Calculated properties

HSE12s run on In₂Ga₃Al₃As₈ [P3m1, trigonal], P3m1 order with 30% unlike pairs (remark: doubtful: it includes the strain energy of another functional's geometry) finished: energy relative to the P3m1 order with 20% unlike pairs = 0.389 meV/atom
PET-OMat-S (machine-learned potential) run on LuCu₃P₂ [P-3m1, trigonal] finished: formation energy = -0.5 eV/atom
HSE06+D3 run on CO₂-III [Cmce, orthorhombic], at 2 GPa (remark: doubtful: two programs disagree under rVV10) finished: hole mass (harmonic mean over directions) = 2.411 m_e
AM05 run on LiCu₂TaSeS₃ [Ima2, orthorhombic] (remark: doubtful: it includes the strain energy of another functional's geometry) finished: formation energy = -0.8 eV/atom
r2SCAN meta-GGA run on Sc2GeSe [C2/c] finished: density = 4.798 g/cm³, mean distance to the nearest neighbour = 2.722 Å, lattice constant a = 7.800 Å, lattice constant b = 15.53 Å, lattice constant c = 6.728 Å, β of the conventional cell = 124.9 °
MACE-MPA-0 (machine-learned potential) run on URuB₄ [Cmmm, orthorhombic], +1% uniaxial strain along [001] finished: volume = 10 Å³/atom
GGA-PBEsol run on TiTa2VC3 [R3m] finished: density of states within about 0.2 eV of the Fermi level = 0.618 states/eV per atom
SevenNet-l3i5 (machine-learned potential) run on TaZnAl2 [I-4m2] finished: shear modulus (Hill average) = 36.57 GPa, Young's modulus (Hill average) = 99.98 GPa, energy relative to the I4/mmm structure = -11.25 meV/atom, Poisson's ratio (Hill average) = 0.367, longitudinal speed of sound in a polycrystal = 4.680 km/s, transverse speed of sound in a polycrystal = 2.146 km/s